DFT results

Calculations on the point defect Ga_Cd in CdZn3Te4 (No. 160) (1 in 4) with DFT-HSE06 yield a calculated maximum bandgap in the neighbourhood of the Fermi energy of 1.262 eV and a calculated energy gap between occupied and unoccupied states of 0.000 eV.